DFT results

r²SCAN gives C3Hf2Zr [Pnma] a plasma frequency of 3.33 eV, a root-mean-square Fermi velocity of 6.65 ×10⁵ m/s, an electrical resistivity times electron MFP of 31.3 ×10⁻¹⁶ Ω m², a lowest plasma frequency ωp of 3.29 eV, a max. plasma freq. of 3.37 eV and a ρλ along the most favorable axis of 30.9 ×10⁻¹⁶ Ω m².
r²SCAN gives platinum(II) oxide (PtO) [P42/mmc] a plasma frequency of 0.94 eV, a root-mean-square Fermi velocity of 1.94 ×10⁵ m/s, an electrical resistivity times electron MFP of 121 ×10⁻¹⁶ Ω m², a lowest plasma frequency ωp of 0.65 eV, a max. plasma freq. of 1.05 eV and a ρλ along the most favorable axis of 102 ×10⁻¹⁶ Ω m².